Calculated properties

Calculations on Y3O4Br (Cmcm) with r2SCAN+rVV10 yield a density of 4.98 g/cm³, an energy above competing phases of 3 meV/atom and a cohesive energy of 6.91 eV/atom.

With r²SCAN, we obtain for potassium tetrasilicate (P2₁2₁2₁, no. 19) an electronic permittivity of 2.42, a lowest optical vibration of 50 cm⁻¹, a highest vibration at Γ, with the longitudinal shift of 1171 cm⁻¹ and a polar coupling factor 1/ε∞ − 1/ε0 of 0.270.

Calculations on Rb₃Au₄ (Ia-3d, no. 230) with r²SCAN yield a net moment of 0.0 μB per atom.

Calculations on 3R-silver cobaltite (temperature: 300) with Boltzmann equation in r2SCAN+U yield a mean lattice thermal conductivity at 300 K by the Boltzmann equation in r2SCAN+U of 79.05 W/(m K).